In3Al3AsSb5 (space group Pmm2) was studied in DFT (PBEsol), where its average electron effective mass equals 0.04 m_e.